{"formula": "MnF3", "sg": "Pm-3m", "xc": "LDA+U", "mean density of states in a window of roughly ±0.2 eV centred on EF [states/eV per atom]": 0.126, "near-EF spin polarization [%]": 100, "maximum site-projected spin moment [Bohr magnetons]": 3.856, "experiment": "MnF3 (monoclinic, C2/c): ordered moment 4 μB (for Mn, 4.2 K)"}
{"formula": "orthorhombic MgTaPd2", "sg": "Cmmm", "xc": "DFT-PBEsol", "mean density of states in a window of roughly ±0.2 eV centred on EF [states/eV per atom]": 0.646}
{"formula": "ZrRuSi", "sg": "P-62m", "xc": "WC", "mean density of states in a window of roughly ±0.2 eV centred on EF [states/eV per atom]": 0.472}
{"formula": "rhombohedral Zr2InN", "sg": "R3m", "xc": "DFT-PBEsol", "mean density of states in a window of roughly ±0.2 eV centred on EF [states/eV per atom]": 0.450, "avg. Fermi velocity vF [10⁵ m/s]": 3.779}
{"formula": "orthorhombic Sc3Ni", "sg": "Cmcm", "xc": "AM05", "mean density of states in a window of roughly ±0.2 eV centred on EF [states/eV per atom]": 1.516}
{"formula": "monoclinic ZrSSe", "sg": "Cm", "case": "fixed MoSSe cell", "xc": "r2SCAN+D3(BJ)", "mean density of states in a window of roughly ±0.2 eV centred on EF [states/eV per atom]": 0.317}
{"formula": "rhombohedral In3GaP4", "sg": "R-3m", "case": "at 1.5 GPa", "xc": "AM05", "remark": "doubtful", "mean density of states in a window of roughly ±0.2 eV centred on EF [states/eV per atom]": 0.482}
{"formula": "tetragonal Li8Cu", "sg": "I4/mmm", "case": "+2% (100) biaxial strain", "xc": "DFT (r2SCAN)", "mean density of states in a window of roughly ±0.2 eV centred on EF [states/eV per atom]": 0.434}
{"formula": "Ni2AuSn", "sg": "Amm2", "xc": "SOGGA", "mean density of states in a window of roughly ±0.2 eV centred on EF [states/eV per atom]": 0.692}
{"formula": "hexagonal Pd2Si3", "sg": "P63/mmc", "case": "fixed Pd2Ge3 cell", "xc": "DFT-PBEsol", "mean density of states in a window of roughly ±0.2 eV centred on EF [states/eV per atom]": 0.329}
{"formula": "rhombohedral Mg4HgTe5", "sg": "R-3m", "case": "at 2 GPa", "xc": "TASK", "mean density of states in a window of roughly ±0.2 eV centred on EF [states/eV per atom]": 0.066}
{"formula": "Zr2ZnC", "sg": "P63/mmc", "xc": "DFT-PBEsol", "mean density of states in a window of roughly ±0.2 eV centred on EF [states/eV per atom]": 0.761}
{"formula": "orthorhombic CrRh", "sg": "Pmma", "case": "shear strain of +5.4% between the [010] and [001] directions", "xc": "DFT (r2SCAN)", "mean density of states in a window of roughly ±0.2 eV centred on EF [states/eV per atom]": 1.033, "avg. Fermi velocity vF [10⁵ m/s]": 3.435, "strain energy per atom [meV/atom]": 12.28, "shear stress component [GPa]": 5.675}
{"formula": "tetragonal UAs2", "sg": "P4/nmm", "xc": "rVV10", "mean density of states in a window of roughly ±0.2 eV centred on EF [states/eV per atom]": 1.747, "near-EF spin polarization [%]": 78.52, "maximum site-projected spin moment [Bohr magnetons]": 1.518, "experiment": "ordered moment 1.6 μB (tetragonal, for U, neutron diffraction)"}
{"formula": "CuAl2-type FeSn2", "case": "shear strain of +1.5% between the [100] and [001] directions", "xc": "MVS", "mean density of states in a window of roughly ±0.2 eV centred on EF [states/eV per atom]": 0.510, "near-EF spin polarization [%]": -33.98, "maximum site-projected spin moment [Bohr magnetons]": 2.279, "experiment": "unstrained FeSn2 (tetragonal, I4/mcm): ordered moment 1.6 μB (for Fe, neutron diffraction)"}
{"formula": "Sr2Ga2Bi", "sg": "Cmmm", "case": "+1% biaxial strain in the (001) plane", "xc": "r2SCAN+SOC", "mean density of states in a window of roughly ±0.2 eV centred on EF [states/eV per atom]": 0.507, "strain energy per atom [meV/atom]": 0.884, "avg. in-plane stress (+ = tension) [GPa]": 0.680}
{"formula": "LaNiO2", "sg": "P4/mmm", "case": "+0.8% uniaxial strain along [001]", "xc": "DFT (LDA)", "mean density of states in a window of roughly ±0.2 eV centred on EF [states/eV per atom]": 0.326, "avg. Fermi velocity vF [10⁵ m/s]": 4.692, "near-EF spin polarization [%]": -8.63, "maximum site-projected spin moment [Bohr magnetons]": 0.108}
{"formula": "tetragonal Sc4ZrAu", "sg": "P4/mmm", "xc": "hybrid DFT (HSE06)", "mean density of states in a window of roughly ±0.2 eV centred on EF [states/eV per atom]": 0.848, "VRH shear modulus G [GPa]": 38.19, "Young's modulus E in the Hill approximation [GPa]": 96.59, "c11 [GPa]": 124.9, "c12 [GPa]": 21.55, "c13 [GPa]": 52.91}
{"formula": "TaIr", "sg": "P4/nmm", "xc": "rSCAN", "mean density of states in a window of roughly ±0.2 eV centred on EF [states/eV per atom]": 0.828, "avg. Fermi velocity vF [10⁵ m/s]": 4.327}
{"formula": "tetragonal SrMnCdP", "sg": "P4/nmm", "xc": "DFT (r2SCAN)", "mean density of states in a window of roughly ±0.2 eV centred on EF [states/eV per atom]": 0.587, "near-EF spin polarization [%]": -11.65, "maximum site-projected spin moment [Bohr magnetons]": 3.877}
{"formula": "rhombohedral Ge4Si3C", "sg": "R3m", "xc": "DFT (r2SCAN)", "mean density of states in a window of roughly ±0.2 eV centred on EF [states/eV per atom]": 0.053}
{"formula": "tetragonal SnAsO4", "sg": "I-4m2", "xc": "DFT (LDA)", "mean density of states in a window of roughly ±0.2 eV centred on EF [states/eV per atom]": 0.146}
{"formula": "orthorhombic Ca4RhAl3", "sg": "Pmm2", "case": "fixed Ca4RhGa3 cell", "xc": "DFT-PBEsol", "mean density of states in a window of roughly ±0.2 eV centred on EF [states/eV per atom]": 0.589}
{"formula": "TaMoS2Se2", "case": "2D sheet", "xc": "DFT (r2SCAN)", "mean density of states in a window of roughly ±0.2 eV centred on EF [states/eV per atom]": 0.450}